Simulation summary

formula	functional	remark	Arrhenius activation energy for diffusion along [001], including any point-defect formation term [eV]	Arrhenius activation energy for diffusion along [1-20], including any point-defect formation term [eV]
grain boundary diffusion of Re along the Σ5 (210)[001] symmetric tilt grain boundary in fcc Rh	RPBE	the same calculation in r2SCAN missed its lab check	2.05	2.38